DFT results

Rh2CoAl4 (P4/mmm), neutral Rh-on-Co antisite, 28-atom cell | hybrid DFT (HSE06) | density of states within about 0.4 eV of the Fermi energy 0.290 states/eV per atom
NbCoNiAl (110) surface (F$\bar{4}$3m, #216), slab thickness = 6.3 Å | PBEsol+DMFT | largest screened d-shell local moment in the paramagnetic phase 0.276 μ_B | instantaneous d-shell moment (maximum over sites) 1.778 μ_B | effective mass enhancement 1.360
In$_2$Te$_3$ (0001) surface (R$\bar{3}$c, #167), slab thickness = 13.3 Å | DFT (r2SCAN) | surface energy σ 0.06 J/m²
Hf$_5$Zr$_2$N$_2$ (C2/m, #12) | PET-OMat-S (machine-learned potential) | cell volume per atom 18.3 A^3/atom
CsSrF$_3$ (R$\bar{3}$c, #167), Ba-on-Cs substitution, 1 out of 6 | DFT (r2SCAN) | theoretical largest energy gap near the Fermi level 6.701 eV | theoretical highest occupied to lowest unoccupied eigenvalue gap 0.000 eV
Mg$_2$Pt$_2$ZnIn (P$\bar{4}$m2, #115) | DFT (r2SCAN) | cell volume per atom 19.8 A^3/atom
Nb$_2$CuCS$_2$ (P3m1, #156), Ta-on-Nb substitution (3-fold site), 1 out of 8 | DFT (r2SCAN) | substitution energy E$_{sub}$ 0.12 eV
KICl$_2$ (R$\bar{3}$m, #166), neutral I self-interstitial, periodic cell with 28 atoms | r2SCAN+rVV10 | net spin magnetic moment per cell 1 μ_B | maximum spin magnetic moment on a single atom 0.493 μ_B
Ca$_2$Au$_3$Zn$_4$Sn (C222, #21), Ni-on-Au substitution (8-fold site), 1 out of 9 | GAM | density of states within about 0.4 eV of the Fermi energy 0.418 states/eV per atom
ScAgCr$_2$O$_8$ (I$\bar{4}$m2, #119) | hybrid DFT (HSE06) | cell volume per atom 12.5 A^3/atom
Ti$_4$Pd$_4$Zn (001) surface (I4/mmm, #139), slab thickness = 7.6 Å | DFT-PBEsol | surface energy σ 2.01 J/m²
Ta2SnO6 (C2/c), Si substituting for Sn, 1 in 4 | vdW-DF-cx | theoretical largest energy gap near the Fermi level 1.201 eV | theoretical highest occupied to lowest unoccupied eigenvalue gap 1.201 eV
Al$_5$N$_2$PSb$_2$ (Imm2, #44) | DFT (r2SCAN) | ΔE$_f$ -0.50 eV/atom
CoNi$_7$ (P$\bar{6}$m2, #187), neutral Ni vacancy defect (site 2 of 3), periodic cell with 24 atoms | DFT (r2SCAN) | density of states within about 0.4 eV of the Fermi energy 1.269 states/eV per atom | spin polarization P close to the Fermi level -77.19 % | net spin magnetic moment per cell 20.64 μ_B | maximum spin magnetic moment on a single atom 2.110 μ_B
tetragonal InTe (I4/mcm, #140), P-on-Te substitution, 1 out of 16 | PET-OMat-S (machine-learned potential) | substitution energy E$_{sub}$ 1.28 eV
Pd2SnSe3 (P-3m1), (0001) surface, 15.0 Å film | DFT (r2SCAN) | density of states within about 0.2 eV of the Fermi energy 0.531 states/eV per atom
hexagonal La$_2$O$_2$S (P$\bar{3}$m1, #164), As-on-S substitution, doped with 16.7% arsenic and biaxially strained by +3% in the (0001) plane | DFT-PBEsol | lattice parameter a 4.141 angstrom | cell length c 6.763 angstrom | mean dopant-site bond length (CN = 6) 3.105 angstrom | change in cell volume per atom 1.199 %
La$_3$CuSnS$_7$ (P6$_3$, #173), As-on-S substitution (site 3 of 3), 1 out of 28 | r2SCAN+D3(BJ)-ATM | net spin magnetic moment per cell 1 μ_B | maximum spin magnetic moment on a single atom 0.268 μ_B
La$_2$AsTe (10$\bar{1}$0) surface (R$\bar{3}$m, #166), slab thickness = 11.4 Å | DFT-PBEsol | vacuum work function 3.37 eV
MgAl$_2$ (Fddd, #70) | r2SCAN+SOC | density of states within about 0.4 eV of the Fermi energy 0.398 states/eV per atom
TaW2Mo (P4mm), neutral Mo vacancy, 32-atom cell | hybrid DFT (HSE06) | density of states within about 0.4 eV of the Fermi energy 0.455 states/eV per atom
Mg$_2$Pd (I4$_1$/amd, #141), neutral Mg vacancy defect (14-fold site), Mg-rich environment, 48 atoms per supercell | DFT-PBEsol | defect formation enthalpy ΔH$_f$ 1.75 eV
Ga2Al5N7 (R3m), C substituting for N (site 1 of 7), 14.3% C | DFT (r2SCAN) (remark: doubtful) | net spin magnetic moment per cell 0.234 μ_B | maximum spin magnetic moment on a single atom 0.122 μ_B
HfTi3Pt6Ni6 (Fmm2) | DFT (r2SCAN) | cell volume per atom 13.6 A^3/atom
Al$_2$SnWO$_8$ (Cm, #8), Bi-on-Sn substitution, 1 out of 4 | hybrid DFT (HSE06) | lattice parameter a 12.27 angstrom | unit-cell edge length b 3.780 angstrom | cell length c 6.496 angstrom | mean dopant-site bond length (CN = 6) 2.221 angstrom | change in cell volume per atom 1.564 %
La$_2$Pd$_2$Pt$_2$AgGa$_3$ (I2$_1$2$_1$2$_1$, #24) | HISS | density of states within about 0.4 eV of the Fermi energy 0.440 states/eV per atom
CrAlSe3 (Cmc21), sheet, 1 layer | vdW-DF-cx (remark: doubtful: it includes the strain energy of another functional's geometry) | ΔE$_f$ -0.62 eV/atom
Hf$_4$RuRh$_3$ (100) surface (I4/mmm, #139), slab thickness = 4.5 Å | DFT-PBEsol | surface energy σ 1.81 J/m²
In$_5$GaSe$_3$S$_3$ (Cm, #8), atomically thin sheet, 1-layer | rVV10 | ΔE$_f$ -0.48 eV/atom
Mo$_2$CoNi (100) surface (I4/mmm, #139), slab thickness = 5.5 Å | SCAN+rVV10 (remark: doubtful) | vacuum work function 4.37 eV
InGa$_5$P$_6$ (P$\bar{4}$m2, #115), neutral In on the P site (site 1 of 3), periodic cell with 24 atoms | DFT (r2SCAN) (remark: doubtful: the moment doesn't fit the electron count, so bands are partly filled on this k-mesh) | net spin magnetic moment per cell 0.500 μ_B | maximum spin magnetic moment on a single atom 0.097 μ_B
TiIrCuAl6 (P4mm), neutral Al vacancy (next to 6 Al, 2 Cu and 2 Ir), 36-atom cell | DFT (r2SCAN) | density of states within about 0.4 eV of the Fermi energy 0.413 states/eV per atom